{"formula": "Ga2TeSe4", "sg": "No. 87", "case": "-1% axial strain in the [001] direction", "xc": "DFT (PBEsol)", "harmonic mean of the directional hole effective masses [mₑ]": 0.858, "strain energy per atom [meV/atom]": 0.716, "uniaxial normal stress (compression negative) [GPa]": -0.805}
{"formula": "Sr4Li3AgTe4F4", "sg": "No. 121", "xc": "TASK", "remark": "doubtful", "harmonic mean of the directional hole effective masses [mₑ]": 0.692}
{"formula": "Cu2HgSnS2Se2", "sg": "No. 1", "case": "at p = 1 GPa", "xc": "DFT (r2SCAN)", "R(589 nm) [%]": 29.47, "index of refraction at 589 nm": 3.003, "extinction coefficient κ (λ = 589 nm)": 1.002, "index of refraction at 193 nm": 2.083, "extinction coefficient κ (λ = 193 nm)": 1.632}
{"formula": "NiCu2", "sg": "No. 65", "xc": "AM05", "D(E) averaged from about 0.2 eV below to about 0.2 eV above E_F [states/eV per atom]": 0.713}
{"formula": "Hg4ZnSe4Te", "sg": "No. 44", "xc": "Stillinger-Weber (force field)", "compression modulus [GPa]": 53}
{"formula": "Fe5Al3", "sg": "No. 65", "xc": "DFT-LDA", "total magnetic moment per atom [μ_B/atom]": 0.39}
{"formula": "Mo3Pd", "sg": "No. 223", "xc": "DFT (PBEsol)", "compression modulus [GPa]": 270}
{"formula": "GaVO4", "sg": "No. 141", "xc": "PET-MAD-S 1.6+D3(BJ) (machine-learned potential)", "lowest optical phonon frequency at Γ (imaginary shown as negative) [cm-1]": 123.5}
{"formula": "Mn2FePtNi8", "sg": "No. 8", "case": "ε_biax = +1.6% in the (100) plane, all other strains zero", "xc": "hybrid DFT (HSE06)", "D(E) averaged from about 0.4 eV below to about 0.4 eV above E_F [states/eV per atom]": 0.212, "spin polarization near E_F [%]": -0.89, "maximum local spin moment [μ_B]": 3.960}
{"formula": "InSbSe2", "sg": "No. 12", "xc": "DFT (r2SCAN)", "average nearest-neighbor distance at the 4-coordinate Sb site [Å]": 2.964}
{"formula": "SnSi4CGe4", "sg": "No. 119", "xc": "MACE-MPA-0 (machine-learned potential)", "atomic volume [Å³/atom]": 20.3}
{"formula": "CdHfO3", "sg": "No. 146", "case": "R3 ordering, 88% unlike pairs", "xc": "hybrid DFT (HSE06)", "energy relative to the ordered R-3 structure [meV/atom]": 32.46}
{"formula": "KFeO6I", "sg": "No. 149", "case": "at p = 5 GPa", "xc": "M08-SO", "optical absorption threshold at 10 per micron [eV]": 6.346, "R(589 nm) [%]": 7.741, "index of refraction at 589 nm": 1.771, "extinction coefficient κ (λ = 589 nm)": 0.000, "index of refraction at 193 nm": 2.228, "extinction coefficient κ (λ = 193 nm)": 0.267}
{"formula": "BaPb2", "sg": "No. 191", "xc": "DFT (r2SCAN)", "crystal density [g cm⁻³]": 7.723, "avg. NN distance r_NN [Å]": 3.343, "lattice parameter a [Å]": 5.295, "lattice parameter c [Å]": 4.885, "average nearest-neighbor distance at the 3-coordinate Pb site [Å]": 3.057}
{"formula": "Ag3PSe4", "sg": "No. 215", "case": "keeping the Ag3PS4 lattice", "xc": "DFT (r2SCAN)", "D(E) averaged from about 0.2 eV below to about 0.2 eV above E_F [states/eV per atom]": 0.106}
{"formula": "Na2MgI4", "sg": "No. 65", "xc": "DFT (r2SCAN)", "harmonic mean of the directional hole effective masses [mₑ]": 0.858}